{"compound": "Mo-doped In2O3 (Ia-3, 6.25% of In sites substituted, 1.9×10²¹ cm⁻³)", "system": "periodic neutral impurity centers of point group -3, first coordination shell of 6 O, pristine r2SCAN lattice vectors, non-SOC calculation", "method": "r²SCAN", "remark": "not checked against measurements; another form is close in energy, and other methods may prefer it; dopant states pin the Fermi level, so the carrier count is an estimate", "band velocity relative to the undoped band's (corrected for the array's band folding, conduction band, at the level that 0.5 electrons per dopant would reach)": 0.95, "spectral weight kept by the unfolded band (conduction band, at the level that 0.5 electrons per dopant would reach) [%]": 93, "share of the band on Mo (conduction band, at the level that 0.5 electrons per dopant would reach) [%]": 3.8, "share of the band on the replaced atom before doping (conduction band, at the level that 0.5 electrons per dopant would reach) [%]": 3.7}
{"compound": "silicon (space group Fd-3m) substitutionally doped with indium to 9.2×10²⁰ atoms/cm³ (1.85 atomic percent)", "system": "non-SOC calculation, ordered array of neutral impurities, host at its undoped r2SCAN lattice constants", "method": "TASK on r2SCAN geometries", "remark": "not checked against measurements; the mass is rough, as the band is strongly mixed", "zone-folding-corrected Fermi velocity ratio vF(doped)/vF(undoped band)": 0.95}
{"compound": "W-site-doped 2H-WS2 (P63/mmc) with an atomic ratio Nb/(W + Nb) of 4.17% (7.7×10²⁰ cm⁻³)", "system": "neutral dopants periodically arranged in the layered bulk, cell fixed to the undoped r2SCAN+rVV10 one, spin-orbit interaction omitted", "method": "TASK on r2SCAN+rVV10 geometries", "remark": "not checked against measurements", "zone-folding-corrected Fermi velocity ratio vF(doped)/vF(undoped band)": 0.98, "Bloch character of the unfolded band at the Fermi energy [%]": 89, "Nb-projected weight of the band at EF [%]": 6.6, "projected weight of the undoped band on the atom to be replaced, at the Fermi surface [%]": 2.8}
{"compound": "ZnO (P63mc) with Si on 2.78% of the Zn sites (1.2×10²¹ cm⁻³)", "system": "periodic array of neutral dopants, at the undoped r2SCAN lattice, no spin-orbit coupling", "method": "r²SCAN", "remark": "not checked against measurements", "zone-folding-corrected Fermi velocity ratio vF(doped)/vF(undoped band)": 0.99, "Bloch character of the unfolded band at the Fermi energy [%]": 96, "Si-projected weight of the band at EF [%]": 0.7, "projected weight of the undoped band on the atom to be replaced, at the Fermi surface [%]": 1.2}
{"compound": "Si3Ge (P-4m2) with In on 6.25% of the Ge sites (7.5×10²⁰ cm⁻³)", "system": "ordered alloy, periodic array of neutral dopants, at the undoped r2SCAN lattice, no spin-orbit coupling", "method": "LAK on r2SCAN geometries", "remark": "not checked against measurements", "zone-folding-corrected Fermi velocity ratio vF(doped)/vF(undoped band)": 0.96, "Bloch character of the unfolded band at the Fermi energy [%]": 75, "In-projected weight of the band at EF [%]": 9.3, "projected weight of the undoped band on the atom to be replaced, at the Fermi surface [%]": 2.1}
{"compound": "Sb-doped InGaZnO4 (R3m, 11.1% of Ga sites substituted, 1.4×10²¹ cm⁻³)", "system": "crystal with separate Ga and Zn layers, neutral dopants in a periodic supercell, undoped r2SCAN lattice parameters, without SOC", "method": "HSE06 on r2SCAN geometries", "remark": "not checked against measurements", "v_doped/v_undoped (conduction band velocity, supercell folding corrected, at the filling level for one electron per dopant)": 0.92, "unfolded conduction band (CB) weight at the Fermi level for an electron density equal to the dopant density [%]": 74, "site-projected CB weight on Sb (at the filling level for 1 electron/dopant) [%]": 5.3, "percentage contribution of the replaced atom to the undoped conduction band, at the level it would fill to if each dopant gave one electron [%]": 1.8}
{"compound": "GaN (P63mc) with Zn on 2.08% of the Ga sites (9.2×10²⁰ cm⁻³)", "system": "periodic array of neutral dopants, at the undoped r2SCAN lattice, no spin-orbit coupling", "method": "r²SCAN", "remark": "not checked against measurements", "zone-folding-corrected Fermi velocity ratio vF(doped)/vF(undoped band)": 0.89, "Bloch character of the unfolded band at the Fermi energy [%]": 76, "Zn-projected weight of the band at EF [%]": 5.8, "projected weight of the undoped band on the atom to be replaced, at the Fermi surface [%]": 0.5}
{"compound": "F-43m InP host with silicon incorporated at 1.56% of the indium lattice positions (3.1×10²⁰ cm⁻³)", "system": "neutral dopants in a periodic supercell, lattice constants fixed at the undoped r2SCAN+rVV10 values, without SOC", "method": "LAK on r2SCAN geometries", "remark": "not checked against measurements", "zone-folding-corrected Fermi velocity ratio vF(doped)/vF(undoped band)": 0.93, "Bloch character of the unfolded band at the Fermi energy [%]": 87, "Si-projected weight of the band at EF [%]": 3.7, "projected weight of the undoped band on the atom to be replaced, at the Fermi surface [%]": 0.9}
{"compound": "F-43m InAs with [Cd_In] = 1.1×10²¹ cm⁻³ (6.25% of In sites)", "system": "neutral dopants in a periodic supercell, lattice constants fixed at the undoped r2SCAN+rVV10 values, without SOC", "method": "r²SCAN", "remark": "not checked against measurements", "zone-folding-corrected Fermi velocity ratio vF(doped)/vF(undoped band)": 0.99, "Bloch character of the unfolded band at the Fermi energy [%]": 87, "Cd-projected weight of the band at EF [%]": 4.3, "projected weight of the undoped band on the atom to be replaced, at the Fermi surface [%]": 1.7}
{"compound": "Sc-doped InGaZnO4 (R3m, 25% of Ga sites substituted, 3.1×10²¹ cm⁻³)", "system": "crystal with separate Ga and Zn layers, neutral dopants in a periodic supercell, undoped r2SCAN lattice parameters, without SOC", "method": "TASK on r2SCAN geometries", "remark": "not checked against measurements", "v_doped/v_undoped (conduction band velocity, supercell folding corrected, at the filling level for one electron per dopant)": 1.02, "unfolded conduction band (CB) weight at the Fermi level for an electron density equal to the dopant density [%]": 92, "site-projected CB weight on Sc (at the filling level for 1 electron/dopant) [%]": 1.5, "percentage contribution of the replaced atom to the undoped conduction band, at the level it would fill to if each dopant gave one electron [%]": 4.8}
{"compound": "Mo-site-doped 2H-MoTe2 (P63/mmc) with an atomic ratio Re/(Mo + Re) of 4.17% (5.4×10²⁰ cm⁻³)", "system": "bulk layered crystal, periodic array of neutral dopants, at the undoped r2SCAN+rVV10 lattice, site symmetry mm2, no spin-orbit coupling", "method": "r2SCAN on r2SCAN+rVV10 geometries", "remark": "not checked against measurements; another form is close in energy, and other methods may prefer it", "v_doped/v_undoped (conduction band velocity, supercell folding corrected, at the filling level for one electron per dopant)": 1, "unfolded conduction band (CB) weight at the Fermi level for an electron density equal to the dopant density [%]": 86, "site-projected CB weight on Re (at the filling level for 1 electron/dopant) [%]": 6.7, "percentage contribution of the replaced atom to the undoped conduction band, at the level it would fill to if each dopant gave one electron [%]": 3.1}
{"compound": "cerium-doped β-Ga2O3 (C2/m) at a doping level of 9.5×10²⁰ cm⁻³ (2.5% of the gallium sites)", "system": "periodically repeated neutral dopants, site with 6 O neighbors, r2SCAN lattice constants of the pristine host, no SOC", "method": "LAK on r2SCAN geometries", "remark": "not checked against measurements; dopant states pin the Fermi level, so the carrier count is an estimate", "band velocity relative to the undoped band's (corrected for the array's band folding, conduction band, at the level that 0.5 electrons per dopant would reach)": 0.98, "spectral weight kept by the unfolded band (conduction band, at the level that 0.5 electrons per dopant would reach) [%]": 91, "share of the band on Ce (conduction band, at the level that 0.5 electrons per dopant would reach) [%]": 2.3, "share of the band on the replaced atom before doping (conduction band, at the level that 0.5 electrons per dopant would reach) [%]": 1.4}
{"compound": "Si3Ge (space group P-4m2) in which B replaces 1.56% of the Ge atoms (1.9×10²⁰ cm⁻³)", "system": "neutral dopants arranged periodically in an ordered alloy, fixed undoped r2SCAN cell, without spin-orbit interaction", "method": "r²SCAN", "remark": "not checked against measurements", "zone-folding-corrected Fermi velocity ratio vF(doped)/vF(undoped band)": 0.99, "Bloch character of the unfolded band at the Fermi energy [%]": 98, "B-projected weight of the band at EF [%]": 0.8, "projected weight of the undoped band on the atom to be replaced, at the Fermi surface [%]": 0.6}
{"compound": "F-43m InAs with [Mg_In] = 1.1×10²¹ cm⁻³ (6.25% of In sites)", "system": "neutral dopants in a periodic supercell, lattice constants fixed at the undoped r2SCAN+rVV10 values, without SOC", "method": "TASK on r2SCAN geometries", "remark": "not checked against measurements", "zone-folding-corrected Fermi velocity ratio vF(doped)/vF(undoped band)": 0.94, "Bloch character of the unfolded band at the Fermi energy [%]": 97, "Mg-projected weight of the band at EF [%]": 0.6, "projected weight of the undoped band on the atom to be replaced, at the Fermi surface [%]": 1.6}
{"compound": "Si3Ge (P-4m2) with As on 2.08% of the Ge sites (2.5×10²⁰ cm⁻³)", "system": "ordered alloy, periodic array of neutral dopants, at the undoped r2SCAN lattice, no spin-orbit coupling", "method": "r²SCAN", "remark": "not checked against measurements", "zone-folding-corrected Fermi velocity ratio vF(doped)/vF(undoped band)": 1, "Bloch character of the unfolded band at the Fermi energy [%]": 94, "As-projected weight of the band at EF [%]": 3.2, "projected weight of the undoped band on the atom to be replaced, at the Fermi surface [%]": 0.9}
{"compound": "ZnO:S (P63mc, [S] = 1.2×10²¹ cm⁻³, 2.78% of O sites)", "system": "non-SOC calculation, ordered array of neutral impurities, host at its undoped r2SCAN lattice constants", "method": "r²SCAN", "remark": "not checked against measurements", "v_doped/v_undoped (conduction band velocity, supercell folding corrected, at the filling level for one electron per dopant)": 1, "unfolded conduction band (CB) weight at the Fermi level for an electron density equal to the dopant density [%]": 97, "site-projected CB weight on S (at the filling level for 1 electron/dopant) [%]": 1.7, "percentage contribution of the replaced atom to the undoped conduction band, at the level it would fill to if each dopant gave one electron [%]": 1.6}
{"compound": "titanium-doped β-Ga2O3 (C2/m) at a doping level of 9.5×10²⁰ cm⁻³ (2.5% of the gallium sites)", "system": "periodically repeated neutral dopants, site with 6 O neighbors, r2SCAN lattice constants of the pristine host, no SOC", "method": "LAK on r2SCAN geometries", "remark": "not checked against measurements; dopant states pin the Fermi level, so the carrier count is an estimate", "v_doped/v_undoped (conduction band velocity, supercell folding corrected, at the filling level for one electron per dopant)": 0.98, "unfolded conduction band (CB) weight at the Fermi level for an electron density equal to the dopant density [%]": 97, "site-projected CB weight on Ti (at the filling level for 1 electron/dopant) [%]": 1.2, "percentage contribution of the replaced atom to the undoped conduction band, at the level it would fill to if each dopant gave one electron [%]": 1.3}
{"compound": "4H-SiC (P63mc) with Al on 1.56% of the Si sites (7.6×10²⁰ cm⁻³)", "system": "periodic array of neutral dopants, site beside 4 C (hexagonal), at the undoped r2SCAN lattice, site symmetry 3m, no spin-orbit coupling", "method": "HSE06 on r2SCAN geometries", "remark": "not checked against measurements; another form is close in energy, and other methods may prefer it", "zone-folding-corrected Fermi velocity ratio vF(doped)/vF(undoped band)": 0.98, "Bloch character of the unfolded band at the Fermi energy [%]": 83, "Al-projected weight of the band at EF [%]": 2.1, "projected weight of the undoped band on the atom to be replaced, at the Fermi surface [%]": 0.4}
{"compound": "Ge (Fd-3m) with P on 1.56% of the Ge sites (6.8×10²⁰ cm⁻³)", "system": "periodic array of neutral dopants, at the undoped r2SCAN lattice, no spin-orbit coupling, conduction band edge taken at L", "method": "HSE06 on r2SCAN geometries", "remark": "not checked against measurements", "zone-folding-corrected Fermi velocity ratio vF(doped)/vF(undoped band)": 0.97, "Bloch character of the unfolded band at the Fermi energy [%]": 87, "P-projected weight of the band at EF [%]": 6.8, "projected weight of the undoped band on the atom to be replaced, at the Fermi surface [%]": 1.6}
{"compound": "ZnO (P63mc) with Si on 2.08% of the Zn sites (8.8×10²⁰ cm⁻³)", "system": "periodic array of neutral dopants, at the undoped r2SCAN lattice, no spin-orbit coupling", "method": "LAK on r2SCAN geometries", "remark": "not checked against measurements", "zone-folding-corrected Fermi velocity ratio vF(doped)/vF(undoped band)": 0.99, "Bloch character of the unfolded band at the Fermi energy [%]": 97, "Si-projected weight of the band at EF [%]": 0.5, "projected weight of the undoped band on the atom to be replaced, at the Fermi surface [%]": 0.9}
{"compound": "Si-doped InGaZnO4 (R3m, 11.1% of In sites substituted, 1.4×10²¹ cm⁻³)", "system": "crystal with separate Ga and Zn layers, neutral dopants in a periodic supercell, undoped r2SCAN lattice parameters, without SOC", "method": "TASK on r2SCAN geometries", "remark": "not checked against measurements", "zone-folding-corrected Fermi velocity ratio vF(doped)/vF(undoped band)": 0.98, "Bloch character of the unfolded band at the Fermi energy [%]": 95, "Si-projected weight of the band at EF [%]": 1.0, "projected weight of the undoped band on the atom to be replaced, at the Fermi surface [%]": 2.8}
{"compound": "silicon-doped β-Ga2O3 (C2/m) at a doping level of 9.5×10²⁰ cm⁻³ (2.5% of the gallium sites)", "system": "periodically repeated neutral dopants, site with 4 O neighbors, r2SCAN lattice constants of the pristine host, no SOC", "method": "HSE06 on r2SCAN geometries", "remark": "not checked against measurements", "zone-folding-corrected Fermi velocity ratio vF(doped)/vF(undoped band)": 1.02, "Bloch character of the unfolded band at the Fermi energy [%]": 99, "Si-projected weight of the band at EF [%]": 0.5, "projected weight of the undoped band on the atom to be replaced, at the Fermi surface [%]": 1.2}
{"compound": "Ti-doped InGaZnO4 (R3m, 25% of Zn sites substituted, 3.1×10²¹ cm⁻³)", "system": "crystal with separate Ga and Zn layers, neutral dopants in a periodic supercell, undoped r2SCAN lattice parameters, without SOC", "method": "TASK on r2SCAN geometries", "remark": "not checked against measurements; dopant states pin the Fermi level, so the carrier count is an estimate", "v_doped/v_undoped (conduction band velocity, supercell folding corrected, at the filling level for one electron per dopant)": 0.97, "unfolded conduction band (CB) weight at the Fermi level for an electron density equal to the dopant density [%]": 90, "site-projected CB weight on Ti (at the filling level for 1 electron/dopant) [%]": 5.3, "percentage contribution of the replaced atom to the undoped conduction band, at the level it would fill to if each dopant gave one electron [%]": 1.9}
{"compound": "heavily aluminum-doped silicon (Fd-3m, 3.12% of sites substituted, 1.5×10²¹ cm⁻³)", "system": "non-SOC calculation, ordered array of neutral impurities, host at its undoped r2SCAN lattice constants", "method": "r²SCAN", "remark": "not checked against measurements", "zone-folding-corrected Fermi velocity ratio vF(doped)/vF(undoped band)": 0.98, "Bloch character of the unfolded band at the Fermi energy [%]": 78, "Al-projected weight of the band at EF [%]": 6.6, "projected weight of the undoped band on the atom to be replaced, at the Fermi surface [%]": 3.1}
{"compound": "Si (Fd-3m) with In on 1.56% of the Si sites (7.7×10²⁰ cm⁻³)", "system": "periodic array of neutral dopants, at the undoped r2SCAN lattice, no spin-orbit coupling", "method": "r²SCAN", "remark": "not checked against measurements", "zone-folding-corrected Fermi velocity ratio vF(doped)/vF(undoped band)": 0.96, "Bloch character of the unfolded band at the Fermi energy [%]": 71, "In-projected weight of the band at EF [%]": 11, "projected weight of the undoped band on the atom to be replaced, at the Fermi surface [%]": 1.6}
{"compound": "Si3Ge (space group P-4m2) in which Sn replaces 0.694% of the Si atoms (2.5×10²⁰ cm⁻³)", "system": "ordered alloy, periodic array of neutral dopants, site beside 2 Si and 2 Ge, at the undoped r2SCAN lattice, site symmetry mm2, no spin-orbit coupling", "method": "LAK on r2SCAN geometries", "remark": "not checked against measurements; another form is close in energy, and other methods may prefer it", "v_doped/v_undoped (conduction band velocity, supercell folding corrected, at the filling level for one electron per dopant)": 1, "unfolded conduction band (CB) weight at the Fermi level for an electron density equal to the dopant density [%]": 100, "site-projected CB weight on Sn (at the filling level for 1 electron/dopant) [%]": 0.6, "percentage contribution of the replaced atom to the undoped conduction band, at the level it would fill to if each dopant gave one electron [%]": 0.5}
{"compound": "Nb-doped InGaZnO4 (R3m, 11.1% of Ga sites substituted, 1.4×10²¹ cm⁻³)", "system": "Ga and Zn on separate crystal planes, periodically arranged neutral dopants, cell fixed to the undoped r2SCAN one, site point group m, spin-orbit interaction omitted", "method": "LAK on r2SCAN geometries", "remark": "not checked against measurements; another form is close in energy, and other methods may prefer it", "zone-folding-corrected Fermi velocity ratio vF(doped)/vF(undoped band)": 0.94, "Bloch character of the unfolded band at the Fermi energy [%]": 92, "Nb-projected weight of the band at EF [%]": 4.1, "projected weight of the undoped band on the atom to be replaced, at the Fermi surface [%]": 1.9}
{"compound": "sulfur-doped P6₃mc GaN with 2.08% substitution on the nitrogen sublattice (9.2×10²⁰ dopant atoms/cm³)", "system": "non-SOC calculation, ordered array of neutral impurities, host at its undoped r2SCAN lattice constants", "method": "LAK on r2SCAN geometries", "remark": "not checked against measurements", "zone-folding-corrected Fermi velocity ratio vF(doped)/vF(undoped band)": 0.99, "Bloch character of the unfolded band at the Fermi energy [%]": 97, "S-projected weight of the band at EF [%]": 0.7, "projected weight of the undoped band on the atom to be replaced, at the Fermi surface [%]": 1.3}
{"compound": "silicon (space group Fd-3m) substitutionally doped with boron to 7.7×10²⁰ atoms/cm³ (1.56 atomic percent)", "system": "non-SOC calculation, ordered array of neutral impurities, host at its undoped r2SCAN lattice constants", "method": "r²SCAN", "remark": "not checked against measurements", "zone-folding-corrected Fermi velocity ratio vF(doped)/vF(undoped band)": 1, "Bloch character of the unfolded band at the Fermi energy [%]": 99, "B-projected weight of the band at EF [%]": 2.2, "projected weight of the undoped band on the atom to be replaced, at the Fermi surface [%]": 1.6}
{"compound": "zirconium-doped In2O3 (Ia-3) containing 9.5×10²⁰ cm⁻³ of substitutional Zr_In (3.12% of that sublattice)", "system": "periodic neutral impurity centers of point group 2, first coordination shell of 6 O, pristine r2SCAN lattice vectors, non-SOC calculation", "method": "HSE06 on r2SCAN geometries", "remark": "not checked against measurements; another form is close in energy, and other methods may prefer it", "zone-folding-corrected Fermi velocity ratio vF(doped)/vF(undoped band)": 0.99, "Bloch character of the unfolded band at the Fermi energy [%]": 98, "Zr-projected weight of the band at EF [%]": 0.4, "projected weight of the undoped band on the atom to be replaced, at the Fermi surface [%]": 1.6}
{"compound": "InGaZnO4:Al (R3m) at a doping concentration of 7.7×10²⁰ cm⁻³ (6.25% of Zn replaced)", "system": "crystal with separate Ga and Zn layers, neutral dopants in a periodic supercell, undoped r2SCAN lattice parameters, without SOC", "method": "r²SCAN", "remark": "not checked against measurements", "zone-folding-corrected Fermi velocity ratio vF(doped)/vF(undoped band)": 1, "Bloch character of the unfolded band at the Fermi energy [%]": 99, "Al-projected weight of the band at EF [%]": 0.2, "projected weight of the undoped band on the atom to be replaced, at the Fermi surface [%]": 0.5}
{"compound": "F-43m SiGe with [Bi_Ge] = 1.5×10²¹ cm⁻³ (6.25% of Ge sites)", "system": "neutral dopants arranged periodically in an ordered alloy, fixed undoped r2SCAN cell, without spin-orbit interaction", "method": "HSE06 on r2SCAN geometries", "remark": "not checked against measurements", "zone-folding-corrected Fermi velocity ratio vF(doped)/vF(undoped band)": 1.03, "Bloch character of the unfolded band at the Fermi energy [%]": 82, "Bi-projected weight of the band at EF [%]": 9.6, "projected weight of the undoped band on the atom to be replaced, at the Fermi surface [%]": 3.3}